{"compound": "rhombohedral CsKS", "space_group": "R-3m, No. 166", "method": "r2SCAN meta-GGA", "effective mass of electrons [m_0]": 0.37}
{"compound": "BeCd4S4Se", "space_group": "R3m", "method": "DFT (PBEsol)", "effective mass of electrons [m_0]": 0.13}
{"compound": "MgZn2SeTe2", "space_group": "P3m1", "method": "DFT-LDA", "effective mass of electrons [m_0]": 0.10}
{"compound": "monoclinic Al2SeS", "space_group": "P2/m, No. 10", "method": "MGGAC", "effective mass of electrons [m_0]": 1.17}
{"compound": "Mg3Cd3HfO8", "space_group": "C2/m", "method": "DFT (PBEsol)", "effective mass of electrons [m_0]": 0.25}
{"compound": "Mg2SiTe4", "space_group": "I-42m", "method": "r2SCAN+D4", "effective mass of electrons [m_0]": 0.63}
{"compound": "monoclinic Hf2ZrS2Se4", "space_group": "C2/m, No. 12", "method": "r2SCAN+D3(BJ)", "remark": "doubtful", "effective mass of electrons [m_0]": 0.53}
{"compound": "Mg2HgO3", "space_group": "R-3m", "method": "DFT-LDA", "effective mass of electrons [m_0]": 0.38}
{"compound": "Na2In2SiGe3O12", "space_group": "P1", "method": "HLE16", "effective mass of electrons [m_0]": 0.47}
{"compound": "tetragonal MgAg2SiTe4", "space_group": "I-4, No. 82", "method": "EV93", "effective mass of electrons [m_0]": 0.17}
{"compound": "rhombohedral Ge5SiN8", "space_group": "R-3m, No. 166", "method": "M11-L", "effective mass of electrons [m_0]": 0.40}
{"compound": "Sn6SeTe5", "space_group": "C2/m", "method": "HSE06 hybrid DFT", "remark": "doubtful: the gap is so narrow that the bands may be inverted", "effective mass of electrons [m_0]": 0.11}